Computed values

Within r2SCAN+rVV10 with HSE06 band edges, Fm-3m ThP(100) on Fd-3m ZnGa2O4(100) (remark: this method failed a lab check: a barrier's change between two metals on one substrate) is found to have a Schottky barrier height for electrons of 0.65 eV and a Schottky barrier height for holes of 3.77 eV. In0.125Al0.875As0.125P0.875/InAlP (In content 50%) grown on GaAs(001) was studied in HSE06 with spin–orbit coupling, where its conduction band offset Ec(In0.5Al0.5P) − Ec(In0.125Al0.875As0.125P0.875) equals 0.292 eV, its valence band offset Ev(In0.125Al0.875As0.125P0.875) − Ev(In0.5Al0.5P) equals -0.026 eV, its theoretical band gap Eg of In0.125Al0.875As0.125P0.875 equals 1.933 eV and its theoretical band gap Eg of In0.5Al0.5P equals 2.199 eV. Within r2SCAN with HSE06 band edges, Ni2P on an AlGaN2(0001) substrate (remark: this method failed its lab check) is found to have a Schottky barrier height for electrons of 2.40 eV and a Schottky barrier height for holes of 1.78 eV. Within r2SCAN+rVV10, a Cu(001) coating on TiC(001) is found to have a work of separation of 2.54 J m-2, an adhesion energy Wad (capped at twice the metal's surface energy) of 2.54 J m-2, an equilibrium contact angle of 75 degrees and an interfacial spacing d of 2.03 angstrom. Experimentally, Cu on TiC has a work of adhesion of 0.886 J/m² (ceramic, 1403 K, liquid Cu, after 180 min, literature surface tension, sessile drop contact angle). a crystalline Zr3ScN4/Al2O3 gate stack was studied in DFT-r2SCAN (remark: a learned potential made the glass; this method failed its lab check), where its metal gate effective work function equals 3.093 eV. Y in place of Pt at the interface of PtSi(110) on Si(111) (1.3×10¹⁴ per cm²) was studied in DFT-r2SCAN (remark: another sort of site lies lower; a lone dopant may differ; an idealized interface; this method failed its lab check), where its n-type SBH equals 0.25 eV and its p-type Schottky barrier height equals 0.52 eV. Within r2SCAN+rVV10, bilayer CrCl3 (space group 12) (remark: this method failed a lab check: normal stiffness) is found to have a normal stiffness per unit area of 49.3 GPa/nm. Ti3SiC2(0001) (P63/mmc) covered by TaTe2(20-1) (C2/m) was studied in r2SCAN+rVV10, where its work of separation equals 2.19 J m-2, its shortest interatomic distance across the interface equals 2.67 angstrom and its contact potential difference Φ(TaTe2) − Φ(Ti3SiC2) equals 0.14 eV. Al2O3(0001) (R-3c) covered by Ge(111) (Fd-3m) was studied in r2SCAN+rVV10, where its work of separation equals 0.79 J m-2, its shortest interatomic distance across the interface equals 1.99 angstrom and its interface dipole potential step ΔV equals 1.17 eV. TiSi2 on a GaSb(001) substrate was studied in DFT-r2SCAN, where its specific interfacial energy equals 1.24 J m-2. TiNb3O6(10-11) (R-3) covered by InGaSb2(100) (P-4m2) [zincblende (110)] was studied in r2SCAN+rVV10, where its work of separation equals 0.87 J m-2, its shortest interatomic distance across the interface equals 2.15 angstrom and its interface dipole potential step ΔV equals 0.01 eV. Fddd TiSi2(010) on Pnnm CaBr2(110) was studied in r2SCAN+rVV10 with HSE06 band edges (remark: this method failed a lab check: a barrier's change between two metals on one substrate), where its Schottky barrier height for electrons equals 2.55 eV and its Schottky barrier height for holes equals 3.33 eV. MoIr on an O-terminated diamond(001) substrate was studied in r2SCAN with HSE06 band edges (remark: this method failed its lab check), where its Schottky barrier height for electrons equals 2.52 eV and its Schottky barrier height for holes equals 2.78 eV. Within r2SCAN+rVV10 with HSE06 band edges, Bi2Ru2O7(110) (Fd-3m) on GeO2(100) (P42/mnm) (remark: this method failed a lab check: a barrier's change between two metals on one substrate) is found to have a Schottky barrier height for electrons of 0.67 eV and a Schottky barrier height for holes of 3.08 eV. Within r2SCAN+rVV10, La2Si2O7(011) (P21/c) covered by LaRh2(100) (Fd-3m) (remark: this method failed a lab check: work of separation) is found to have a work of separation of 1.95 J m-2. Within r2SCAN with hybrid band edges, the GaN–Sc0.9Zn0.1O1.45 interface (remark: a learned potential made the glass; this method failed a lab check: barrier for electrons) is found to have a CBO (barrier for electrons) of 1.75 eV. Zr3GeO8(001) (I-42m) covered by ZnP2(001) (P43212) was studied in r2SCAN+rVV10, where its work of separation equals 0.83 J m-2, its shortest interatomic distance across the interface equals 2.10 angstrom and its interface dipole potential step ΔV equals 0.02 eV. F-43m BN(110) on P21/c As2Se3(010) was studied in r2SCAN+rVV10, where its work of separation equals 0.33 J m-2, its shortest interatomic distance across the interface equals 2.94 angstrom and its interface dipole potential step ΔV equals 0.26 eV. GaSb/Hg0.4375Mg0.5625Se0.8125Te0.1875 grown on GaSb(110) was studied in HSE06 with spin–orbit coupling, where its valence band offset Ev(GaSb) − Ev(Hg0.4375Mg0.5625Se0.8125Te0.1875) equals 1.292 eV, its theoretical band gap Eg of GaSb equals 0.593 eV and its theoretical band gap Eg of Hg0.4375Mg0.5625Se0.8125Te0.1875 equals 1.411 eV. MoTe2(0001) (P63/mmc) covered by CoCr2O4(111) (Fd-3m) was studied in r2SCAN+rVV10, where its work of separation equals 0.37 J m-2, its shortest interatomic distance across the interface equals 2.72 angstrom and its interface dipole potential step ΔV equals 0.52 eV. Within r2SCAN+rVV10 with HSE06 band edges, R-3c GaF3(0001) on P-3m1 HfS2(0001) is found to have a valence band offset Ev(GaF3) − Ev(HfS2) of -6.61 eV and a conduction band offset Ec(GaF3) − Ec(HfS2) of -0.70 eV. Ba on a Ga2AsSb(001) substrate was studied in r2SCAN with HSE06 band edges (remark: this method failed a lab check: a barrier's change between two contacts on one III–V crystal; this method failed a lab check: a barrier's change between two nitrides or other such compounds on Si or Ge), where its Schottky barrier height for electrons equals -0.03 eV and its Schottky barrier height for holes equals 0.44 eV. Within DFT-r2SCAN, ZrVSi on an InAlAs2(110) substrate is found to have a specific interfacial energy of 0.95 J m-2. Within r2SCAN+rVV10, Bi2OS2(001) (P4/nmm) covered by InSb(110) (F-43m) is found to have a work of separation of 0.28 J m-2, a shortest interatomic distance across the interface of 3.48 angstrom and an interface dipole potential step ΔV of -0.10 eV.